{"formula": "clean Rh(111) surface", "case": "surface Rh atom (bonded to 9 Rh, and to C of the adsorbate; 0.1 Å above the adsorbate-free surface's top heavy atom; one of 4 alike) beside intact adsorbed hexafluorobutadiene, θ = 1.01 nm⁻²", "xc": "r2SCAN on r2SCAN+rVV10 geometries", "ground-state Bader charge of Rh [e]": 0.06, "net Bader charge of the core-ionized rhodium atom, core-hole charge included [e]": -0.07}